Calculations on NaBaBi intermetallic (space group P-62m) (T = 300 K) with r²SCAN+rVV10 yield an upper cut-off frequency enclosing 50% of the integrated spectral thermal conductivity κ(ω) for 100 nm grains of 43 cm⁻¹ and an upper cut-off frequency enclosing 90% of the integrated spectral thermal conductivity κ(ω) for 100 nm grains of 65 cm⁻¹.